| formula | symmetry | system | theory | Eb for C_O^{+3} + Ta_Hf^{+1} → (C_O–Ta_Hf)^{+4} (positive if bound) [eV] | Eb for C_O^{+2} + Ta_Hf^{+1} → (C_O–Ta_Hf)^{+3} (positive if bound) [eV] | Eb for C_O^{+1} + Ta_Hf^{+1} → (C_O–Ta_Hf)^{+2} (positive if bound) [eV] | Eb for C_O^{-2} + Ta_Hf^{+1} → (C_O–Ta_Hf)^{-1} (positive if bound) [eV] | Eb for C_O^{-2} + Ta_Hf^{0} → (C_O–Ta_Hf)^{-2} (positive if bound) [eV] |
|---|---|---|---|---|---|---|---|---|
| monoclinic HfO2 | P2_1/c, #14 | nearest-neighbor C_O–Ta_Hf pair | HSE | -0.41 | 0.11 | 0.38 | 1.35 | 0.38 |